{"formula": "chalcopyrite silver gallium ditelluride", "case": "Mo_{Ag}, 1/8 substitution", "xc": "PBEsol+DMFT", "largest long-lived d-shell local moment in the paramagnetic state [Bohr magnetons]": 0.966, "highest instantaneous on-site magnetic moment of the d electrons [Bohr magnetons]": 1.932}
{"formula": "VWTaC3", "sg": "P3m1, no. 156", "case": "Sn_{V}, 1/4 substitution", "xc": "PBEsol+DMFT", "largest long-lived d-shell local moment in the paramagnetic state [Bohr magnetons]": 0.399, "highest instantaneous on-site magnetic moment of the d electrons [Bohr magnetons]": 1.814}
{"formula": "Mn3Ge", "sg": "P63/mmc", "xc": "PBEsol+DMFT", "largest long-lived d-shell local moment in the paramagnetic state [Bohr magnetons]": 1.548, "highest instantaneous on-site magnetic moment of the d electrons [Bohr magnetons]": 2.431}
{"formula": "Y3Co2Zn", "sg": "P4/mmm, no. 123", "case": "(110) surface plane, 7.1 Å thin film", "xc": "PBEsol+DMFT", "largest long-lived d-shell local moment in the paramagnetic state [Bohr magnetons]": 0.296, "highest instantaneous on-site magnetic moment of the d electrons [Bohr magnetons]": 1.473, "quasiparticle mass enhancement": 1.248}
{"formula": "RuSb", "sg": "Pnma, no. 62", "case": "(010) surface plane, 3.8 Å thin film", "xc": "PBEsol+DMFT", "largest long-lived d-shell local moment in the paramagnetic state [Bohr magnetons]": 0.251, "highest instantaneous on-site magnetic moment of the d electrons [Bohr magnetons]": 1.520, "quasiparticle mass enhancement": 1.316}
{"formula": "dititanium trioxide (Ti2O3)", "sg": "Pbcn, no. 60", "xc": "PBEsol+DMFT", "remark": "doubtful: the cells may differ in a second way, such as a distortion that only some of them made, so their differences needn't come from the stated change", "largest long-lived d-shell local moment in the paramagnetic state [Bohr magnetons]": 0.245, "quasiparticle mass enhancement": 1.456}
{"formula": "Mo6SnPb", "sg": "Pm-3", "xc": "PBEsol+DMFT", "largest long-lived d-shell local moment in the paramagnetic state [Bohr magnetons]": 0.098, "highest instantaneous on-site magnetic moment of the d electrons [Bohr magnetons]": 1.776, "quasiparticle mass enhancement": 1.126}
{"formula": "hexagonal palladium monotelluride", "case": "Te_{Pd}^{0}, 32-atom supercell", "xc": "PBEsol+DMFT", "largest long-lived d-shell local moment in the paramagnetic state [Bohr magnetons]": 0.033, "highest instantaneous on-site magnetic moment of the d electrons [Bohr magnetons]": 0.747}